- reaction Ta(NH3)* → Ta* + NH3* on N-terminated ε-TaN(10-11): rev-vdW-DF2 TS Ta···N distance (bond cleavage) 3.35 Å, magnitude of the imaginary frequency at the transition state in the rigid-slab approximation 105 1/cm, net Bader charge on the adsorbate in the activated complex 0.74 e, ZPE correction to Ea,fwd -0.01 eV
- reaction CN* → C* + N* on Mo/Si-terminated tetragonal MoSi2(110): harmonic transition-state theory on r2SCAN+rVV10//rev-vdW-DF2 (remark: the same calculation in rev-vdW-DF2 missed its lab check on barriers) 200 °C forward rate constant, log10(k/s⁻¹) -3.3, 300 °C forward rate constant, log10(k/s⁻¹) -0.5, 400 °C forward rate constant, log10(k/s⁻¹) 1.5, log10 of the site-normalized backward rate constant in s⁻¹ at unit coverages, 300 °C -14.2
- polar orthorhombic (Pca21) HfO2 with Ce on 6.25% of the cation sites, (111) film, +3% biaxial strain, one Hf30Ce2O64 SQS: GGA-PBEsol (remark: not checked against measurements) mean static k value at fixed strain 28.8, film k value (static, out-of-plane, fixed strain) 26.2, direction-averaged optical permittivity 5.29, low-frequency dielectric constant along [100], the long axis, at constant strain 23.0, clamped static relative permittivity along b 31.8, low-frequency dielectric constant along [001], the polar axis, at constant strain 31.7
- amorphous InGaZnO4 of low density (4.75 g/cm³), O atom (bonded to 2 In and 1 Ga; to 2 In, 1 Ga and 1 Zn without the defect; 3.21 Å from the defect) at an O vacancy holding one H (charge -1; as H on metal; the missing O was bonded to 1 In and 3 Zn; nearest metals Zn at 1.7 Å, In at 2.0 Å, Zn at 2.3 Å, Zn at 3.1 Å and Zn at 3.2 Å): HSE06 on r2SCAN geometries (remark: such values missed their lab check; a learned potential made the glass; it may ionize in a larger cell; metals trap two of the electrons, and in HSE06 such forms are almost never as stable as charge +1) ¹⁷O quadrupolar coupling constant C_Q 4.99 MHz
- amorphous In-Ga-Zn-O (In:Ga:Zn = 1:1:4), In atom (bonded to 5 O; 3.00 Å from the defect) at interstitial H (charge +1; as a hydroxyl; nearest metals Zn at 2.4 Å, Ga at 2.5 Å, Zn at 2.7 Å, Zn at 2.7 Å and Zn at 2.7 Å): r2SCAN meta-GGA (remark: such values missed their lab check, which had only other elements; a learned potential made the glass; includes a lasting rearrangement of the glass) quadrupole coupling constant C_Q of ¹¹⁵In -193 MHz, quadrupole asymmetry parameter η 0.30
- NbPSe (space group #71), crystal structure from r²SCAN, cell edges a, b, c in order of increasing length: PBEsol + Boltzmann transport with a constant mean free path (remark: the same calculation in r2SCAN missed its lab check; so anisotropic that a polycrystal's value can lie far from the mean) apparent carrier concentration from the magnitude of the mean Hall coefficient at 295 K 2.25 ×10²² cm⁻³, Hall-effect mobility at 295 K per nm of carrier mean free path 1.29 cm2/V·s
- amorphous Al2O3 with 7.2 OH per nm², bis(ethylbenzene)molybdenum adsorbed on a full inhibitor layer of acetylacetone (enol) (bound by Hacac + OH* → C5H7O2* + H2O; 3.6 per nm²), less one molecule per cell,, 1.11 nm² cell, gas at 10 Pa: transition-state theory on optB88-vdW//r2SCAN+rVV10 (remark: not checked against measurements; crowded by its periodic images; one patch of a glass that a learned potential made; the slab has a lower form; with estimated vibrations) log10 of the equilibrium fractional coverage by the intact molecule at 250 °C, ignoring reactions -5.8
- a-Ga-Zn-O (cation ratio Ga:Zn = 1:2), O atom (bonded to 1 Ga and 3 Zn; 3.30 Å from the defect) at an O vacancy (charge +2; the missing O was bonded to 4 Zn; nearest metals Zn at 2.2 Å, Zn at 2.6 Å, Zn at 3.0 Å, Ga at 3.1 Å and Zn at 3.2 Å): HSE06 on r2SCAN geometries (remark: such values missed their lab check; a learned potential made the glass) ¹⁷O quadrupolar coupling constant C_Q -2.19 MHz
- SiCl2 adsorbed on the (111) facet of NiSi2 with Si as the terminating layer: RPBE//rev-vdW-DF2 (remark: the same calculation in rev-vdW-DF2 missed its lab check on binding energies) adsorption free energy in the harmonic approximation at 200 °C and 10 Pa 0.12 eV, adsorption free energy in the harmonic approximation at 300 °C and 10 Pa 0.37 eV, adsorption free energy in the harmonic approximation at 400 °C and 10 Pa 0.63 eV
- substitutional C on the O site plus added F near the a-SiO2/a-InGaZnO4 heterointerface (interface model 2), distance from interface 1 into the amorphous InGaZnO4: 6.6 Å: HSE06 hybrid DFT (remark: one site in one model; shallow levels aren't counted; includes a wider rearrangement of the stack) stable charge q between the valence and conduction band edges of a-InGaZnO4 3 e
- cyclo[CCHCH(O)CHCHCH]_ad → CHCHCHCCHCHO_ad on the (111) surface of Ir: optB88-vdW//rev-vdW-DF2 (remark: not checked against measurements) reaction energy with each species adsorbed separately -0.46 eV
- clean Co(0001) surface, tetrakis(dimethylamido)molybdenum adsorbed, 0.84 nm² of surface per supercell: r2SCAN+rVV10 (remark: crowded by its periodic images) change in the cell's dipole moment on adsorption (positive if its positive end points outward) 0.93 e Å, Φ(with adsorbate) − Φ(without adsorbate) -1.98 eV, ΔZPE for adsorption 0.09 eV, entropy of adsorption in the harmonic approximation at 250 °C and 1 bar -279 J/(mol K)
- 1L-WS2 on polar 1L-Ga2S3 (α-In2Se3 type), 2×2 overlayer on a (√3×√3)R30° polar substrate strained to fit, tetrahedral side up, substrate P↑ (toward WS2): optB86b-vdW (remark: not checked against measurements) VBM relative to the vacuum level above -5.680 eV, conduction band minimum relative to the top vacuum level -4.025 eV
- gas-phase reaction AuCl(CO) → AuCl + CO: r2SCAN-D4//PBE0-D3(BJ) (remark: this method missed its lab check) bond dissociation enthalpy, ΔH_298 257.6 kJ mol⁻¹
- restructured surface of fluorine-containing amorphous SiO2 following exchange of 4.1 oxygen atoms per nm² for 2 F apiece, removal of one surface atom as SiF4(g), periodic surface cell, 1.45 nm² in area: rev-vdW-DF2//r2SCAN+rVV10 (remark: not checked against measurements; a rebuilt layer, which a real surface needn't reach; an upper bound; one patch of a glass that a learned potential made) minimum removal energy over the sites sampled, any ligands coming from the surface 0.72 eV
- amorphous HfO2 with 6.7 OH per nm², reaction [C5H7O2]* + Hf(MeCp)2Me(OMe) → Me* + [C5H7O2]Hf(MeCp)2(OMe)* (Hf(MeCp)2Me(OMe) = methoxo(methyl)bis(methylcyclopentadienyl)hafnium) at a full inhibitor layer of acetylacetone (enol) (bound by Hacac + OH* → C5H7O2* + H2O; 3.3 per nm²), 1.19 nm² cell, gas at 10 Pa: transition-state theory on ωB97M-V//r2SCAN+rVV10 (remark: not checked against measurements; a product has no bond to the surface, and might desorb; an unconfirmed saddle; one patch of a glass that a learned potential made; with estimated vibrations) log10 of the reverse rate constant in s⁻¹ at 250 °C -0.2
- dissociative (e,2e) reaction of gas-phase BaH yielding Ba⁺ and atomic H: ωB97M-V//ωB97X-D3(BJ) (remark: not checked against measurements) minimum energy thermochemically required for the reaction at 0 K 7.24 eV
- polar Pca2₁ HfO2 with cation-site fractions of 12.5% In and 12.5% Ta, stress-free, single Hf24In4Ta4O64 special quasirandom structure, lowest-barrier path found without constraints for polarization reversal in 32 formula units: r2SCAN+rVV10 (remark: the saddle is unconfirmed) cell volume per cation at the saddle point 34.89 Å3, calculated bandgap energy (at the transition state) 4.46 eV
- an isolated pair of neutral O and Kr atoms, lowest electronic state found, head-on collision, by centre-of-mass energy: scalar-relativistic r2SCAN (remark: not checked against measurements) closest-approach distance at 1000 eV 0.4199 Å, closest-approach distance at 3000 eV 0.2716 Å
- the gas-phase dissociative ionization e⁻ + SnMeF2 → SnMeF + F⁺ + 2 e⁻: PBE0-D3(BJ)//ωB97X-D3(BJ) (remark: not checked against measurements) minimum energy thermochemically required for the reaction at 0 K 20.97 eV
- gas-phase reaction Sn(NMe2)4 + HF → SnF(NMe2)3 + HNMe2: transition-state theory on ωB97M(2)//PBE0-D3(BJ) (remark: not checked against measurements; the reactants first form a complex; the barrier from the reactants' complex may be much higher; at the collision or kT/h limit) log10 of the reaction frequency per molecule (s⁻¹) in 100 Pa of co-reactant at 400 °C 6.9
- Rh(211) surface reaction step RhCl(PF3)2(s) + BH2(s) → Rh(PF3)2(s) + BH2Cl(s), with (s) denoting an adsorbed surface species: r2SCAN+rVV10//rev-vdW-DF2 (remark: the same calculation in rev-vdW-DF2 missed its lab check; a bond is so stretched that an adsorbate may be little more than its pieces; the barrier may be far too high, as the path may not begin at the reactant's lowest pose; the path may not begin at the reactant's pose; only an estimate, as no saddle converged; the slab's lower magnetic state isn't used; further bonds break past the saddle) activation energy relative to the separately adsorbed reactants 0.82 eV
- gas-phase reaction e + InH → H⁺ + In + 2e: PBE0-D3(BJ)//ωB97X-D3(BJ) (remark: not checked against measurements) minimum energy thermochemically required for the reaction at 0 K 16.00 eV
- CoSi2 (space group #225), In replacing Si (In_Si): PBEsol + defect scattering theory (remark: not checked against measurements) specific residual resistivity (dilute limit) 3.17 μΩ cm per at.%
- NH2/NH-terminated β-Si3N4(0001) (6.0 NH2/nm², 6.0 NH/nm²), etch step (*N)2(*NH)Si(SH) + H2O(g) → (*N)2(*NH)Si(OH) + H2S(g) (H2O replacing SH), simulation box with 1.50 nm² in-plane area: r2SCAN+rVV10 E_HOMO (slab, before reaction, vs. vacuum) -4.55 eV, E_LUMO (slab, before reaction, vs. vacuum) -0.64 eV, change in outward dipole moment per cell from the initial surface to the transition state -0.03 e Å
- zinc blende Si0.5Ge0.5 (space group #216), complex of B replacing Ge and interstitial H (B_Ge–H_i), atomically ordered alloy, global-minimum geometry for each charge state q: DD-r2SCAN (remark: not checked against measurements) lowest principal elastic dipole moment at charge 0 (positive sign: defect expands the lattice) -7.3 eV, intermediate principal elastic dipole component, charge 0 (sign convention: positive = expansive) -7.3 eV, largest principal value of the elastic dipole tensor in charge state 0 (positive for lattice expansion) -1.0 eV
- rutile-phase TiO2 doped substitutionally with 1 La in place of Ti and interstitially with 1 Li per 8 formula units, lowest-energy config. found, stress = 0, SG P1, ideal rutile axes, a ≤ b: DFT-LDA (remark: the same calculation in PBEsol on the r2SCAN+rVV10 structure missed its lab check; the rutile cell is partly reconstructed) optical dielectric constant ε_opt (E ∥ a) 5.35, ε∞ (E ∥ b) 5.46, high-frequency dielectric constant along c 6.53
- Cu2O(100) with 5.6 bridging OH per nm² (a model of copper's native oxide), reaction HfCl4 → HfCl3* + Cl* at a full inhibitor layer of aniline (bound by aniline + OH* → C6H6N* + H2O; 4.2 per nm²), less one molecule per cell,, 1.43 nm² cell, gas at 10 Pa: transition-state theory on r2SCAN+rVV10 (remark: not checked against measurements; a lower path may exist; from a constrained structure, not a true saddle; the product can fall back, so it assumes a further step that takes 1 s; the top may be a constrained point on the way into the layer; with estimated vibrations) log10 of the site-normalized net reaction rate in s⁻¹ at 150 °C, with competing channels neglected 3.7, log10 of the site-normalized net reaction rate in s⁻¹ at 250 °C, with competing channels neglected 3.3, log10 of the site-normalized net reaction rate in s⁻¹ at 350 °C, with competing channels neglected 1.2
- gallium dangling bond back-bonded to three nitrogen atoms near the interface of SiO2 with the (1-100) surface of GaN, located in GaN, interface 1 at a distance of 0.6 Å: TASK (remark: one site in one model; shallow levels aren't counted) lowest-energy charge state with the Fermi level at the GaN valence band edge 1 e, stable charge state at the CBM of GaN 0.00 e
- slab of GaN(0001) passivated with OH on ¾ of its uppermost Ga atoms and H2O on the remaining ¼, at an added HF coverage of 1.0 per nm², periodic surface cell, 1.05 nm² in area: r2SCAN+rVV10 (remark: from a provisional projection; the polar slab has an unscreened field; the starting surface has a lower form) mean ICOHP in the starting surface of the gallium–nitrogen back bonds that remain intact, surface Ga subsequently bonded to 1 added F -5.59 eV, back-bond strength as mean ICOHP after modification, intact Ga–N bonds of surface Ga bonded to 1 added F -5.69 eV
- RhAl (space group Pm-3m), interstitial O, under 1 bar each of H2O and H2, if no compound forms: r2SCAN+rVV10 on rescaled r2SCAN geometries (remark: not checked against measurements) base-10 logarithm of the solid solubility of oxygen at 100 °C in atoms per matrix atom -36.5, base-10 logarithm of the solid solubility of oxygen at 400 °C in atoms per matrix atom -21.0, base-10 logarithm of the solid solubility of oxygen at 800 °C in atoms per matrix atom -13.6
- amorphous In-Ga-Zn-O (In:Ga:Zn = 3:1:2), O atom (bonded to 1 In, 1 Ga and 1 Zn; 3.81 Å from the defect) at interstitial H (charge -1; as H on metal; nearest metals Zn at 1.7 Å, In at 2.0 Å, Ga at 2.9 Å, Zn at 2.9 Å and Zn at 3.2 Å): r2SCAN meta-GGA (remark: such values missed their lab check; a learned potential made the glass; usually not the lowest form at this charge) ¹⁷O quadrupolar coupling constant C_Q 4.54 MHz, quadrupole asymmetry parameter η 0.65